Simulation summary

Within PBE, rutile SnO2 (P42/mnm) (-0.8% biaxial strain in the (001) plane) is found to have a theoretical bandgap energy of 0.74 eV. Experiment gives SnO2 (P42/mnm) a band gap of 3.5 eV (n-type electrode).
Within GLLB-SC, Sr4As2O (I4/mmm) (ε_[110] = +3%, uniaxial) is found to have a theoretical bandgap energy of 2.70 eV.